Computed values

formula; case; theory; remark; work function Φ [eV]; nearest-neighbour distance between first-layer atoms and substrate V atoms [angstrom]; Bader charge per atom in the first layer [e]; top-layer spin magnetic moment per atom (Hirshfeld, absolute value) [μB]; d-band centre of the outermost atomic layer, referenced to the Fermi energy [eV]
pseudomorphic copper on vanadium (110); 2-monolayer film; r2SCAN+rVV10; the slab's magnetism may be an artefact; 4.38; 2.54; -0.28; 0.00; -2.45